N12 gives CoNb<sub>2</sub> (I4/mmm) a net spin moment of 0.13 μB per atom. DFT-PBEsol gives MoFe2ScN (P4/mmm) (remark: not the ground state) a net spin moment of 0.75 μB per atom. MS1 predicts that IrCoAl2 (Fm-3m) (on the lattice of IrRhAl2) has a net spin moment of 0.18 μB per atom. LDA (VWN) predicts that manganese ditelluride (P-3m1) has a net spin moment of 1.00 μB per atom. hybrid DFT (HSE06) predicts that chromium aluminum carbide (C2/m) has a net spin moment of 1.40 μB per atom. r²SCAN+rVV10 predicts that NiK<sub>2</sub>Sr<sub>2</sub>O<sub>2</sub>Se<sub>2</sub> (I4/mmm) has a net spin moment of 0.21 μB per atom. rVV10 gives vanadyl molybdate (P4/n) a net spin moment of 0.14 μB per atom. hybrid DFT (HSE06) gives Hf3V2CN4 (P3m1) (on the lattice of Nb3V2CN4) (remark: doubtful) a net spin moment of 0.27 μB per atom. HSE03 gives CoFe<sub>2</sub>B<sub>2</sub> (P2/m) (remark: doubtful: the cell isn't fully relaxed) a net spin moment of 1.51 μB per atom. DFT-PBEsol predicts that Mg2YFe2 (I4/mmm) has a net spin moment of 0.65 μB per atom. DFT-PBEsol predicts that Co<sub>6</sub>WMo (Cmmm) has a net spin moment of 0.41 μB per atom. HSE03 gives GaZnCoAg (F-43m) a net spin moment of 0.45 μB per atom.